With GGA-PBE, we obtain for a B₄Mn₂W(010) slab in Immm (6.2 Å film) a calculated band gap of 0.00 eV. Calculations on Li₄O₈SSe in P1̄ with GGA-PBEsol yield a volume of 12.4 Å³ per atom. Calculations on substitutional B on the C site in C₂Na₂Pd in P3̄m1 (under -1.2% of biaxial strain in the (0001) plane (on the ordered crystal's own axes), 8.33% B) with GGA-PBEsol yield a net spin moment of the cell of 1 μB and a largest spin moment on one atom of 0.204 μB. With GGA-PBEsol, we obtain for a sheet of WTe2 an ionization energy of 4.76 eV. With r2SCAN+rVV10, we obtain for substitutional Al on the Zn site in schafarzikite-type O₄Sb₂Zn (1 in 4) a substitution energy of -2.97 eV. With DFT-LDA, we obtain for a neutral Ga vacancy (site 5 of 5) in InGa5Te6 in Cm (36-atom cell) a calculated gap between filled and empty levels of 0.000 eV. Calculations on an AsPTa(100) slab in C2/m (15.9 Å film) with r²SCAN (remark: doubtful: it includes the strain energy of another functional's geometry) yield a surface energy of 1.70 J/m². With GGA-PBE, we obtain for CdGaPt in F4̄3m a density of states within about 0.4 eV of the Fermi level of 0.412 states/eV per atom. With r²SCAN, we obtain for the (110) surface of Mg2Si in Fm-3m (11.2 Å film) an electron affinity of 3.48 eV. With HSE06@PBE, we obtain for the (11-20) surface of BaPbS2 in R-3m (8.7 Å film) an ionization energy of 4.44 eV. With HSE06@PBE, we obtain for a sheet of SSeZr in P3m1 (4 layers) (remark: doubtful) an ionization energy of 6.11 eV. With GGA-PBE, we obtain for a neutral Zn antisite on the Se site in wurtzite SeZn (36-atom cell) (remark: doubtful) a net spin moment of the cell of 0.477 μB and a largest spin moment on one atom of 0.088 μB. Calculations on an O3-CoNaO₂(112̄0) slab (4.3 Å film) with PET-OMat-S (machine-learned potential) yield a surface energy of 1.02 J/m². With HSE06@PBE, we obtain for Cd substituting for Mg in Mg3NH3 in Pm-3m (1 in 12) a calculated widest gap near the Fermi level of 3.535 eV and a calculated gap between filled and empty levels of 3.535 eV. With r²SCAN, we obtain for an Al₃CoNi₂(101̄0) slab in P3̄m1 (3.5 Å film) a density of states within about 0.2 eV of the Fermi level of 0.554 states/eV per atom. Calculations on AgAl₃Cu in P3m1 with GGA-PBEsol yield a volume of 16.1 Å³ per atom.